Calculated properties

crystal & system & theory & remark & result \\
\hline
clean β-Ga$_2$O$_3$(010) slab & surface Ga atom (bonded to 3 O, and to C of the adsorbate; 0.1 Å above the adsorbate-free surface's top heavy atom) beside reacted GaEt3 (split into C4H10Ga (on O) and C2H5 (on Ga)), coverage 0.73 per nm² & r2SCAN+rVV10 & the surface is metastable, as it has a lower form; other products may be lower & shortest bond length Ga-O 1.87 Å; longest bond length Ga-O 1.90 Å; bond length Ga-C (to the adsorbate) 1.96 Å \\
amorphous InGaZnO$_4$ with 6.9 OH groups/nm² & surface Ga atom (bonded to 4 O; 4.7 Å below the adsorbate-free surface's top heavy atom) beside the adsorbed product of the step O-H* + O-AlCl2* → (O)2AlCl* + HCl (earlier: AlCl3 monomer binds at O-H and loses Cl as HCl), coverage 0.86 per nm² & r2SCAN+rVV10 & one small patch, and a learned potential made the glass; the surface is metastable, as it has a lower form; the product may have lower forms & shortest bond length Ga-O 1.84 Å; longest bond length Ga-O 1.87 Å \\